Computed values

BiRhF₆ [R3̄, rhombohedral], silicon at the bismuth position (Si_Bi), substituted fraction x = 1/4 by r2SCAN meta-GGA => calculated largest gap near E_F 0.465 eV, calculated energy gap between occupied and unoccupied states 0.000 eV
α-WP₂, tantalum at the tungsten position (Ta_W), substituted fraction x = 1/12 by HSE06 hybrid DFT => substitution energy -0.81 eV
TeBiCl [Cmc2₁, orthorhombic] by HSE06+D3 => cell parameter a 4.253 Å, lattice constant b 7.362 Å, lattice constant c 12.94 Å, D_calc 6.100 g/cm^3, mean distance to the closest neighbouring atom 2.974 Å, avg. distance from Bi to its 6 NNs 2.982 Å
Ba₂IrCuS₄O₂ [C2/m, monoclinic] by DFT (PBEsol) => average distance between each O atom and its closest neighbour 1.873 Å, average distance between each S atom and its closest neighbour 2.223 Å
PdCuZnAl [P4mm, tetragonal], (110) facet, 8.6 Å thin film by HSE06 hybrid DFT => vacuum work function 4.75 eV
TiNbSi [P6̄2m, hexagonal] by HSE06 hybrid DFT => calculated electronic band gap 0.00 eV
Mn₂Ga₃ [P4/m, tetragonal], (100) facet, 9.0 Å thin film by HISS => vacuum work function 4.36 eV
TaRuCoGa [F4̄3m, cubic], (110) facet, 4.3 Å thin film by DFT (PBEsol) => mean distance to the closest neighbouring atom 2.433 Å, extent of the slab's atomic coordinates along the surface normal 2.417 Å, separation of the closest pair of atoms 2.366 Å
Cu₂ZnSiS₂Se₂ [Fmm2, orthorhombic], boron at the silicon position (B_Si), substituted fraction x = 1/4 by r2SCAN meta-GGA => substitution energy 1.16 eV
CsCu₄S₃ [P4/mmm, tetragonal], nickel at the copper position (Ni_Cu), substituted fraction x = 1/16 by r2SCAN meta-GGA => substitution energy 0.02 eV
Cs₂RhBr₅ [P4/mmm, tetragonal] by DFT (PBEsol) => cell parameter a 7.490 Å, lattice constant c 5.096 Å, D_calc 4.463 g/cm^3, mean distance to the closest neighbouring atom 2.785 Å, avg. distance from Rh to its 6 NNs 2.499 Å
Au7Bi [Fm-3m], Sn substituting for Bi, 1 in 4 by DFT (PBEsol) (remark: doubtful) => substitution energy -0.80 eV
Lu2GeSiO7 [Cm], neutral O vacancy (site 3 of 5), 33-atom cell by r2SCAN meta-GGA => mean radial shift ⟨Δr⟩ of the defect's first neighbours (negative if inward) -0.323 Å, largest atomic shift in the host crystal 0.459 Å
LaNi₄Zn₈ [C2/m, monoclinic] by DFT (PBEsol) => DOS near E_F (about ±0.4 eV) 0.561 states/eV per atom
Rh₈CoNi [P2/m, monoclinic] by HSE06 hybrid DFT (remark: doubtful) => cell volume per atom 13.3 Å³/atom
Ca₅Pd₄Ag [P4/mmm, tetragonal], (101) facet, 3.4 Å thin film by r²SCAN+SOC (remark: doubtful) => DOS near E_F (about ±0.2 eV) 0.510 states/eV per atom
La₅Ni₂Al [Fmmm, orthorhombic] by DFT (PBEsol) => DOS near E_F (about ±0.4 eV) 1.148 states/eV per atom
BaMnRhP₂ [I4̄m2, tetragonal] by PBEsol+DMFT => max. long-lived d moment (PM state) 0.598 μ_B, largest instantaneous d-shell magnetic moment 2.061 μ_B, quasi-particle mass in units of the bare band mass 1.469
Ti₂TaNbO₈ [Cm, monoclinic], chlorine at the oxygen position (Cl_O) (site 1 of 8), substituted fraction x = 1/32 by HSE06 hybrid DFT (remark: doubtful: the cell isn't fully relaxed) => DOS near E_F (about ±0.4 eV) 0.123 states/eV per atom
CaPd₂Sn [P6₃/mmc, hexagonal], (101̄0) facet, 7.9 Å thin film by HSE12 => calculated electronic band gap 0.00 eV
Ta₂NiSi₂ [C2/m, monoclinic] by MACE-MPA-0 (machine-learned potential) => cell volume per atom 14.0 Å³/atom
S [P3221], Pb substituting for S, 1 in 54 by HSE06 hybrid DFT (remark: doubtful: it relaxed to a cell whose proportions differ from the given one's by over 8%) => substitution energy -0.26 eV
GeSiC [I4₁md, tetragonal], (110) facet, 14.2 Å thin film by vdW-DF2 => calculated lowest direct bandgap 0.161 eV
ScPt2Zn [I-4m2], (100) surface, 5.7 Å film by HSE06 hybrid DFT => DOS near E_F (about ±0.2 eV) 0.453 states/eV per atom